[RPBE at r2SCAN's lattice] diamond cubic Si (Fd-3m, cubic), S-O pair (S(Si)–O(i)), charge 0, Cs symmetry: average distance between the defect O and its 2 neighbouring Si atoms in a supercell of 64 lattice sites sampled at a single k-point = 1.688 Å, average distance between the defect S and its 2 neighbouring Si atoms in a supercell of 64 lattice sites sampled at a single k-point = 2.236 Å
[HSE06 at r2SCAN's lattice] 4H-SiC, O-O pair (O(C)–O(i)), 4H polytype, charge 0, C1 but nearly Cs symmetry: average distance between the other oxygen atom of the defect pair and 2 neighboring silicon atoms = 1.616 Å, average distance between one of the two defect O atoms and 2 neighboring Si atoms = 1.616 Å